Task: estimate the r2SCAN result for tetragonal CoCu₂ intermetallic in I4/mmm, no. 139 (+1% (110) biaxial strain).
Answer: magnetic moment 0.58 μB per atom

Q: What does PBE give for ilmenite-type MnNiO₃ (remark: not the ground state; doubtful: the gap is so narrow that the bands may be inverted)?
A: The harmonic mean of the directional hole effective masses is 1.568 m₀.

Q: What does PBE give for monoclinic hafnium niobium oxide (HfNbO₄) in C2/m, no. 12?
A: The lowest Γ-point phonon frequency excluding acoustic modes (imaginary reported as negative) is -30.53 cm⁻¹.

Task: estimate the r2SCAN+rVV10 result for monoclinic ordered Al₀.₅Ga₁.₅NSb in Cm, no. 8 (remark: doubtful: it includes the strain energy of another functional's geometry).
Answer: enthalpy of formation -0.12 eV per atom

Task: estimate the SCAN result for MnFePtNi in Pmmm (+4.5% shear strain between [100] and [010]).
Answer: magnetic moment 0.00 μB per atom

Task: estimate the LDA result for HfW3Mo2N6 in P-3m1 (at 8 GPa).
Answer: N(E) within ~0.4 eV of EF 0.374 states/eV per atom

Q: What does PBEsol give for Cd2Zn2S3Se in P3m1 (+1.5% biaxial strain in the (0001) plane)?
A: The lowest Γ-point phonon frequency excluding acoustic modes (imaginary reported as negative) is 27.67 cm⁻¹.

Q: What does LDA give for Ga5AlN6 in P31m (-2% uniaxial strain along [11-20])?
A: The harmonic mean of the directional hole effective masses is 0.474 m₀.

Q: What does Stillinger-Weber (force field) give for an atomically thin sheet of ordered W₀.₅Mo₀.₅Se₂ (+1.6% in-plane biaxial strain)?
A: The strain-induced change in total energy is 7.012 meV/atom and the mean in-plane stress (σxx + σyy)/2 (negative in compression) is 2.169 N/m.

Q: What does MACE-MPA-0 (machine-learned potential) give for orthorhombic TiMo intermetallic in Cmmm, no. 65 (+1% strain applied along the [001] axis)?
A: The strain-induced change in total energy is 0.865 meV/atom and the uniaxial stress (+ tensile, − compressive) is 1.733 GPa.

Task: estimate the HSE06@PBE result for trigonal GeBi₂Sb₂Se₇ in P3m1, no. 156 (-1% (0001) biaxial strain) (remark: doubtful: the step to a band edge, which was taken from another method's bands, may not hold here).
Answer: calculated band gap 0.37 eV

Task: estimate the PBE result for hexagonal titanium molybdenum nitride (TiMo₃N₄) in P6̄m2, no. 187.
Answer: N(E) within ~0.2 eV of EF 0.458 states/eV per atom

Task: estimate the PBEsol result for cubic MgPb₂TeO₆ in Fm3̄m, no. 225 (remark: doubtful).
Answer: harmonic mean of the directional hole effective masses 0.914 m₀

Task: estimate the LDA (VWN) result for tetragonal strontium cerium tungsten sulfide (Sr₂CeWS₆) in P4/mmm, no. 123 (P = 8 GPa) (remark: doubtful).
Answer: N(E) within ~0.2 eV of EF 0.379 states/eV per atom and largest local magnetic moment (spin contribution) 0.000 μB

Q: What does PBEsol give for rhombohedral Fe₂NF in R3̄m, no. 166?
A: The N(E) within ~0.2 eV of EF is 0.628 states/eV per atom, the mean Fermi speed is 2.250 10⁵ m/s, the spin polarization near the Fermi level is -49.84 % and the largest local magnetic moment (spin contribution) is 1.409 μB.

Task: estimate the LDA result for trigonal HfSSe in P3m1, no. 156 (+0.5% (0001) biaxial strain).
Answer: mean atomic volume 21.8 A^3/atom